Simulation summary

| Crystal | Symmetry | Case | Method | Result |
|---|---|---|---|---|
| monoclinic ZnRuSr₂O₆ | C2/m | - | GGA-PBEsol | density of states within about 0.2 eV of the Fermi level 0.435 states/eV per atom; spin polarisation near the Fermi level 93.70 %; shear modulus (Hill average) 27.78 GPa; Young's modulus (Hill average) 78.40 GPa; largest spin moment on one atom 1.060 μB; Poisson's ratio (Hill average) 0.411 |
| TiF | R-3m | +2% biaxial strain in the (0001) plane | HSE06+D3(BJ) | calculated band gap 0.00 eV |